{"formula": "bare In0.5Ga0.5As(110)", "case": "surface As atom (bonded to H, 2 Ga and In; 0.6 Å below the adsorbate-free surface's top heavy atom) beside reacted HBr (split into Br (on In) and H (on As)), coverage 0.69 per nm²", "xc": "PBEsol ΔSCF on r2SCAN+rVV10 geometries", "remark": "its lab check passed, but had no case like this; the alloy is an ordered stand-in; other products may be lower", "As 3d5/2 CLS relative to the substrate component [eV]": 0.63}